First-principles data

BiSr2SbO2S3 (P-1) (P-1 ordering, 80% unlike pairs) was studied in r2SCAN, where its E_form equals -1.73 eV per atom.
Within SOGGA11, Au2YMg (P6_3/mmc) is found to have an E_form of -0.84 eV per atom.
Within r2SCAN, Fe3ScCa2O8 (Cm) is found to have an E_form of -2.48 eV per atom.
Al4V2Y (I4/mmm) was studied in LDA (remark: doubtful: it includes the strain energy of another functional's geometry), where its E_form equals -0.36 eV per atom.
Within BEEF-vdW, Cd2Ti6C (Fm-3m) (remark: doubtful: it includes the strain energy of another functional's geometry) is found to have an E_form of -0.16 eV per atom.
Mg2OsGa3 (R-3m) was studied in PBEsol, where its E_form equals -0.20 eV per atom.
Al4Co2Sc3 (P-6) (FM spin arrangement) was studied in LDA (remark: doubtful: it includes the strain energy of another functional's geometry), where its E_form equals -0.56 eV per atom.
Within r²SCAN+D3(BJ), V2S3Se (P3m1) is found to have an E_form of -1.03 eV per atom.
Within r2SCAN, BaRa2In3Si3H3 (R3) is found to have an E_form of -0.42 eV per atom.
Within SOGGA, FeMn3Sc2 (P6_3/mmc) is found to have an E_form of -0.18 eV per atom.
In2Sn3Se6 (P-31m) was studied in HSE06 (remark: doubtful: it includes the strain energy of another functional's geometry), where its E_form equals -0.43 eV per atom.
Cu5Pt (C2/m) was studied in optPBE-vdW, where its E_form equals -0.07 eV per atom.
GaMg2N (R-3m) was studied in PBEsol, where its E_form equals -0.46 eV per atom.
Zn2SrBa (R3m) was studied in SOGGA, where its E_form equals -0.13 eV per atom.
CsRbCd2SbAs (Amm2) was studied in PBEsol, where its E_form equals -0.40 eV per atom.
TiZr2S6 (P-31m) (P-31m ordering, 33% unlike pairs) was studied in MACE-MPA-0 (machine-learned potential) (remark: doubtful: it includes the strain energy of another functional's geometry), where its E_form equals -1.41 eV per atom.
InNiIrMg (F-43m) was studied in rSCAN, where its E_form equals -0.29 eV per atom.
ScYH2ClI3 (P3m1) was studied in MACE-MPA-0+D3(BJ) (machine-learned potential), where its E_form equals -1.52 eV per atom.
Within PBEsol, Rh5Ni3 (I-4m2) is found to have an E_form of 0.06 eV per atom.
PdK2F3I (Amm2) was studied in PBEsol, where its E_form equals -1.87 eV per atom.
Within r2SCAN, PbCs2F2Br4 (C2/m) is found to have an E_form of -1.81 eV per atom.
Zn4Cd2Sc8MgLi (P2/m) was studied in PET-OMat-S (machine-learned potential), where its E_form equals -0.23 eV per atom.
Within r2SCAN, Ag8Nb (I4/mmm) is found to have an E_form of 0.24 eV per atom.
Within N12, Zr4RhMn (I422) is found to have an E_form of -0.30 eV per atom.
Within rev-vdW-DF2, MgSe2 (P6_3/mmc) (remark: doubtful: the cell's symmetry or starting geometry may have kept it from a lower structure) is found to have an E_form of -0.36 eV per atom.
Within PBEsol, SrLi4CS (P-6m2) is found to have an E_form of -0.15 eV per atom.
Mn2PdNi3 (P2/m) was studied in RPA@PBEsol (remark: doubtful: it includes the strain energy of another functional's geometry), where its E_form equals -0.12 eV per atom.
In3Al3Sb4As2 (P3m1) was studied in LDA (remark: doubtful: it includes the strain energy of another functional's geometry), where its E_form equals -0.15 eV per atom.
MgGeAl2In2O8 (Cm) was studied in SevenNet-0 (machine-learned potential) (remark: doubtful: it relaxed to a cell whose proportions differ from the given one's by over 8%), where its E_form equals -2.05 eV per atom.
Within HSE06, PdTiS2 (P-6m2) is found to have an E_form of -1.04 eV per atom.
Within r2SCAN, WKCsBr6 (F-43m) (remark: doubtful: a missing or small moment may come from starting with too little spin, or none) is found to have an E_form of -1.30 eV per atom.
Within SOGGA, TaW2TiC4 (C2/m) (remark: doubtful: it includes the strain energy of another functional's geometry) is found to have an E_form of -0.39 eV per atom.